{"compound": "LaCe5CoSn2", "space_group": "Amm2", "method": "DFT (PBEsol)", "mean Ce–neighbor distance (2 nearest neighbors) [angstrom]": 2.958}
{"compound": "LaCeCoNiN", "space_group": "Imma, no. 74", "method": "DFT (PBEsol)", "mean Ce–neighbor distance (2 nearest neighbors) [angstrom]": 2.414}